SrCaTi2O6 [#99] was studied in PBEsol (remark: doubtful), where its conduction-band effective mass equals 0.58 m_e.